{"formula": "BiGaSe3", "sg": "R3m", "xc": "r2SCAN+D3(BJ)", "ΔH_f [eV/atom]": -0.44}
{"formula": "LuSbO4", "sg": "P2/c", "case": "at the lattice parameters of LuBiO4", "xc": "HSE06", "frequency of the lowest Γ-point optical mode (negative values denote imaginary frequencies) [1/cm]": 39.04}
{"formula": "K2YInO4", "sg": "P2/m", "xc": "SevenNet-0 (machine-learned potential)", "bulk modulus B_0 [GPa]": 83}
{"formula": "Zr2TiMo3N6", "sg": "P312", "xc": "LDA", "volume [Å³ per atom]": 10.3}
{"formula": "La2Ag2SiZn", "sg": "P3m1", "xc": "PBEsol", "frequency of the lowest Γ-point optical mode (negative values denote imaginary frequencies) [1/cm]": 64.84}
{"formula": "W2Rh", "sg": "Fd-3m", "xc": "LDA", "remark": "without LO-TO splitting", "top zone-centre optical mode [1/cm]": 277}
{"formula": "Li2MgGeSe3S", "sg": "P1", "xc": "r2SCAN", "calculated E_gap [eV]": 2.64}
{"formula": "Hf2PtS6", "sg": "P-3m1", "case": "+1% uniaxial deformation along [11-20]", "xc": "rVV10", "strain-induced change in total energy [meV per atom]": 0.909, "uniaxial stress σ (positive in tension) [GPa]": 1.343}